1. CO₂B₂F₆ (P1̄): r²SCAN+rVV10 theoretical band gap 8.20 eV